Compound; Space group; System; Theory; Remark; Result
aqueous cleavage of the Si-C bond of Si(OH)3-CH=CH2 (a cluster model of a low-k film, as made or after a plasma) by water; -; direct mechanism in pure water, no adduct, 3 extra explicit H2O; DLPNO-CCSD(T)/CBS//B3LYP-D4 plus ωB97M-V/SMD solvation; "this method missed its lab check; a lower path may exist"; "Gibbs energy barrier at 25 °C (largest rise from the reactants or any minimum reached first) 178.8 kJ/mol; log10 of the Eyring rate per bond in s⁻¹ (25 °C, in pure water) -18.5"
H interstitial near the amorphous HfO2/amorphous InGaZnO4 interface; -; d = 6.8 Å from interface 1 into a-InGaZnO4, bonding: 1 O (q = +1), 1 O (q = -1); TASK; "one site in one model; one charge is only metastable; the glass itself may hold the carrier; the H stays a proton, with its electrons on the stack's own atoms; the same calculation in HSE06 missed its lab check"; transition level above valence band of amorphous InGaZnO4 (+1/-1) 2.86 eV
SiH2Cl2 adsorbed on Ni-terminated δ-Ni2Si(100) (axes b < a < c) precovered with 2.9 CH2CHCH2 per nm²; -; 1.05 nm² cell; optB88-vdW//rev-vdW-DF2; "the same calculation in rev-vdW-DF2 missed its lab check on clean surfaces; the layer rearranges into a higher form than its reference, and a lower one may exist"; adsorption energy (negative if bound) -1.20 eV
Si (Fd-3m) with Sn on 1.56% of the Si sites (7.7×10²⁰ cm⁻³); -; periodic array of neutral dopants, at the undoped r2SCAN lattice, no spin-orbit coupling; HSE06 on r2SCAN geometries; not checked against measurements; "shift of the valence band edge on doping (aligned at the host's cores) 0.040 eV; spectral weight kept by the valence band edge 97 %; share of the valence band edge on Sn 4.6 %; shift of the conduction band edge on doping (aligned at the host's cores) -0.001 eV; spectral weight kept by the conduction band edge 99 %; share of the conduction band edge on Sn 2.2 %"
gas-phase dissociative ionization e⁻ + Ge(vinyl)2 → Ge(vinyl)⁺ + C2H3 + 2 e⁻; -; -; CCSD(T)//ωB97X-D3(BJ); not checked against measurements; thermochemical threshold energy at 0 K 10.11 eV
Si-site-doped SiGe (F-43m) with 2.2×10²⁰ P atoms per cm³ (0.926% of that sublattice); -; ordered alloy, neutral dopants in a periodic supercell, undoped r2SCAN lattice parameters, without SOC; DFT (r2SCAN); the same calculation in HSE06 missed its lab check; "calculated change in the band gap (undoped host with as many electrons in jellium) -0.002 eV; optical effective mass (undoped host with as many electrons in jellium) 0.315 m_e; unscreened plasma energy (undoped host with as many electrons in jellium) 0.974 eV"
freestanding (010)-oriented monoclinic HfO2 (P21/c) thin film with a thickness of 5 cation layers; -; unpassivated; one-shot HSE06 on r2SCAN+rVV10 orbitals and geometries; "not checked against measurements; it may have no barrier to the lower form; only metastable"; "surface energy (mean of both faces) 1.79 J/m2; energy relative to the bulk monoclinic (P21/c) phase 588.5 meV per cation"
reaction C6H6* → cyclo[CCHCHCHCHCH]* + H* on Si-terminated C54-TiSi2(111) precovered with 18.4 Si per nm²; -; supercell area of 1.36 nm²; harmonic transition-state theory on RPBE//rev-vdW-DF2; "the surface itself rearranges; the layer rearranges into a lower form than its reference; an adsorbed state may be short-lived; the layer is metastable; only an estimate, as no saddle converged; the reactant is unbound in this method, so this means little"; "log10 of the forward rate constant in s⁻¹ (200 °C) 12.5; log10 of the forward rate constant in s⁻¹ (300 °C) 12.9; log10 of the forward rate constant in s⁻¹ (400 °C) 13.1"
amorphous In-Zn-O with In:Zn = 1:2; -; "O atom (bonded to 2 In and 2 Zn; 3.90 Å from the defect) at interstitial H (charge +1; as a hydroxyl; nearest metals Zn at 2.4 Å, Zn at 2.6 Å, Zn at 2.6 Å, Zn at 2.6 Å and Zn at 2.7 Å)"; DFT (r2SCAN); "not checked against measurements; a learned potential made the glass; the structure isn't a minimum in HSE06; without the cell's charged background, about 0.2 eV higher per unit of positive charge; with the core hole its sign may differ"; "initial-state O 1s binding-energy shift (relative to its element's mean in the defect-free film) 0.03 eV; initial-state O 1s binding-energy shift (relative to the same atom without the defect) -0.01 eV"
gas-phase ligand-exchange reaction MoBr4 + Al(CH3)2Cl → MoBr3Cl + Al(CH3)2Br; -; -; ωB97X-D3(BJ); -; "reaction entropy at 298 K and 1 bar 14.1 J/(mol K); zero-point contribution to the reaction enthalpy 0.2 kJ/mol"
gas-phase dissociative attachment (e + NHBr → H + NBr⁻, anion made up of weakly associated fragments); -; -; r2SCAN-D4//ωB97X-D3(BJ); not checked against measurements; thermochemical threshold energy at 0 K 2.15 eV
diffusion of the interstitial H along the (211) twin boundary in C11b WSi2; -; -; DFT (PBEsol); not checked against measurements; "migration barrier (along [1-20]) 0.45 eV; migration barrier (along [21-5]) 0.45 eV; migration barrier in the easiest direction minus the bulk's 0.08 eV; migration barrier in the easiest direction minus the bulk's, plus the segregation energy -0.79 eV"
amorphous In-Ga-Zn oxide (In:Ga:Zn = 1:3:2); -; O atom (bonded to 3 In and 1 Zn at 1.97 to 2.26 Å), defect-free, quenched sample 4; r2SCAN with semicore states; "such values missed their lab check; a learned potential made the glass"; quadrupole coupling C_Q of ¹⁷O 2.51 MHz
Ru(0001) with a terrace F coverage of 1.0 nm⁻²; -; etch step *RuOF + *F → RuOF2(g) (the Ru is an adatom, and takes F from the terrace), 1.01 nm² supercell; rev-vdW-DF2//r2SCAN+rVV10; "not checked against measurements; its electronic state is in doubt; the open-shell product is less sure"; "reaction energy (to the separated products) 4.52 eV; desorption energy of the gaseous product 4.37 eV"
amorphous form of InGaZnO4; -; "Zn atom (bonded to 4 O; 2.42 Å from the defect) at interstitial H (charge +1; as a hydroxyl; nearest metals Zn at 2.4 Å, Zn at 2.5 Å, Zn at 2.6 Å, In at 2.7 Å and Zn at 2.9 Å)"; LAK on r2SCAN geometries; "such values missed their lab check; a learned potential made the glass; includes a lasting rearrangement of the glass"; quadrupole coupling C_Q of ⁶⁷Zn -18.8 MHz
amorphous Al2O3 film on amorphous In3GaZn2O8; -; "O atom (bonded to 2 Al at 1.69 to 1.70 Å with an angle of 136°; 3.7 Å from the defect's centre; 1.9 Å into the amorphous Al2O3 from the interface) at an O vacancy (charge +2; 4.2 Å into the amorphous Al2O3 from the interface) in a stack"; PBEsol ΔSCF on HSE06 geometries; "atoms' shifts narrowly missed their lab check; one small model of the interface; includes a wider rearrangement of the stack; includes this model's interface dipole"; "core-level O 1s binding-energy shift (relative to the mean line inside the amorphous In3GaZn2O8 without the defect) -0.07 eV; initial-state part of the O 1s shift (relative to the mean line inside the amorphous In3GaZn2O8 without the defect) -1.30 eV; final-state (screening) part of the O 1s shift (relative to the mean line inside the amorphous In3GaZn2O8 without the defect) 1.23 eV"
O-site Cl dopant in amorphous InGaZnO (In/Ga/Zn = 1/2/1); -; at an O site originally bonded to Ga at 1.84 Å, Zn at 1.88 Å, Ga at 1.88 Å, Fermi level at the conduction band minimum, against ½Cl2 and ½O2; HISS; "a learned potential made the glass; not checked against measurements; one site in one model; may include the glass's own relaxation"; formation energy (charge +1) 2.69 eV
breaking of the Si-O bond in a cluster model of SiO2, SiF3-OSi(OSiH3)3, on reaction with OH⁻ in the aqueous phase; -; 3 additional explicit water molecules, 1 M etchant, associative mechanism; ωB97M-V/SMD//B3LYP-D4; this method missed its lab check; "Gibbs energy of the reactant complex relative to the separated reactants (25 °C) 31.2 kJ/mol; Gibbs energy of the first intermediate relative to the separated reactants (adduct, 25 °C) -92.4 kJ/mol; Gibbs energy of the second transition state relative to the separated reactants (Si-O forms, 25 °C) -60.5 kJ/mol; Gibbs energy of the second intermediate relative to the separated reactants (adduct, 25 °C) -68.8 kJ/mol; Gibbs energy of the third transition state relative to the separated reactants (Si-O breaks and 3 H transfers, 25 °C) -23.1 kJ/mol; Gibbs energy of the product complex relative to the separated reactants (25 °C) -76.4 kJ/mol"
the reaction SiN* → N* + Si* on Mo(321); -; -; harmonic transition-state theory on r2SCAN+rVV10//rev-vdW-DF2; "the same calculation in rev-vdW-DF2 missed its lab check on barriers; the barrier may be too low, as DFT didn't follow the whole path"; "log10 of the forward rate constant in s⁻¹ (200 °C) 8.2; log10 of the forward rate constant in s⁻¹ (300 °C) 9.0; log10 of the forward rate constant in s⁻¹ (400 °C) 9.6; log10 of the backward rate constant in s⁻¹ (300 °C, per site at unit coverages) 4.5"
gas-phase bond fission of WO2Cl2 yielding WO2Cl + Cl; -; -; PBE0-D3(BJ)//ωB97X-D3(BJ); not checked against measurements; bond dissociation energy at 0 K 4.61 eV
diamond-cubic Ge; Fd-3m; Br on Ge's site; DFT (r2SCAN); -; "distance from the Br atom to its nearest neighbour, Ge (charge +2) 2.67 Å; displacement of the Br atom from the lattice site (charge +2) 0.17 Å; distance from the Br atom to its nearest neighbour, Ge (charge 0) 2.62 Å; displacement of the Br atom from the lattice site (charge 0) 0.96 Å; distance from the Br atom to its nearest neighbour, Ge (charge -1) 2.49 Å; displacement of the Br atom from the lattice site (charge -1) 1.43 Å"
ligand-exchange intermediate for MoO2Cl2(g) + BH3(g) → MoH(O)2Cl(g) + BH2Cl(g); -; singlet, whose only reacting bonds are the old Mo-Cl and the new Mo-H, off the path; r2SCAN-D4//ωB97X-D3(BJ); not checked against measurements; enthalpy at 298 K relative to the separated reactants -76.6 kJ/mol
O vacancy near the amorphous HfO2/amorphous In3GaZn2O8 interface; -; 1.2 Å into the amorphous HfO2 from interface 2, total charge 0, reaction: the O vacancy + H2 → 2 H on its cations; HISS; "one path at one site in one model; an end point may not be fully relaxed; may include a change elsewhere in the stack; not checked against measurements"; energy of the final state relative to the neutral site alone and H2 in the gas -0.37 eV
O in place of one N atom in the top plane of the TiN(100) surface; -; -; RPBE on rescaled rev-vdW-DF2 geometries; "the same calculation in rev-vdW-DF2 missed its lab check on pure metals; reference state: run without spin, though it may be magnetic"; segregation energy (from the like site 4.3 Å deep, negative if this site is favored) -0.53 eV